| Compound | Method | Remark | Result |
|---|---|---|---|
| amorphous zirconium tantalum titanium aluminum oxide (Zr0.5Ta0.19Ti0.17Al0.14O2.025) | r2SCAN with HSE06's shift | a learned potential made the glass | calculated Tauc gap 4.48 eV; refractive index at 633 nm 2.141 |
| amorphous hafnium germanium tantalum oxide (Hf0.38Ge0.35Ta0.27O2.135) | DFT-r2SCAN | a learned potential made the glass | static dielectric constant 13.2 |
| amorphous Zr52Al22Ti14Sc12 oxide | DFT-r2SCAN | a learned potential made the glass | static dielectric constant 20.8 |
| a-ITZO (Zn:In:Sn = 72:20:8) | DFT-r2SCAN | a learned potential made the glass | static dielectric constant 14.1 |
| amorphous yttrium niobium titanium oxide (Y0.66Nb0.28Ti0.06O1.81) | r2SCAN with HSE06's shift | a learned potential made the glass | calculated Tauc gap 4.55 eV; refractive index at 633 nm 2.100 |
| amorphous indium germanium zirconium oxide (In0.61Ge0.25Zr0.14O1.695) | r2SCAN+rVV10 | a learned potential made the glass | density 6.084 g/cm³; Young's modulus 100 GPa; mean coordination of the cations 5.48; mean bond length 2.083 Å; formation energy -2.06 eV/atom |
| amorphous Ge30Sb16Se54 | r2SCAN with HSE06's shift | a learned potential made the glass; this method failed a lab check: Tauc gap, between like materials | calculated Tauc gap 1.11 eV |
| amorphous Zr52Ba48 oxide | r2SCAN+rVV10 | a learned potential made the glass | density 5.268 g/cm³; Young's modulus 66.8 GPa; mean coordination of the cations 6.17; mean bond length 2.429 Å; formation energy -3.45 eV/atom |
| melt-quenched amorphous ZrO₂-Al₂O₃-SiO₂ (15.6 mol% Al₂O₃ and 13.9 mol% SiO₂, balance ZrO₂) | r2SCAN+rVV10 | a learned potential made the glass | density 4.526 g/cm³; Young's modulus 126 GPa; mean coordination of the cations 5.67; mean bond length 2.016 Å; formation energy -3.46 eV/atom |
| amorphous Hf50Sr50 oxynitride with 38% N | r2SCAN with HSE06's shift | a learned potential made the glass | calculated Tauc gap 3.36 eV; refractive index at 633 nm 2.133 |
| a-Se-Sn (5 at.% Sn, balance Se) | DFT-r2SCAN | a learned potential made the glass | static dielectric constant 10.2 |
| amorphous gallium tin silicon germanium oxide (Ga0.37Sn0.3Si0.22Ge0.11O1.815) | DFT-r2SCAN | a learned potential made the glass | static dielectric constant 9.97 |
| a-As-S-Se (40 at.% S and 17 at.% Se, balance As) | r2SCAN with HSE06's shift | a learned potential made the glass | refractive index at 1550 nm 2.662 |
| a-Se-Ge-Ga-S (31 at.% Ge, 11 at.% Ga and 8 at.% S, balance Se) | r2SCAN+rVV10 | a learned potential made the glass | density 4.472 g/cm³; Young's modulus 26.7 GPa; mean coordination 2.91; mean bond length 2.431 Å; formation energy -0.300 eV/atom |
| amorphous Si53Al28Y14Ti5 oxynitride with 36% N | DFT-r2SCAN | a learned potential made the glass | formation energy -2.381 eV/atom |
| amorphous Al76Nb24 oxide | r2SCAN with HSE06's shift | a learned potential made the glass | calculated Tauc gap 4.31 eV; refractive index at 633 nm 1.850 |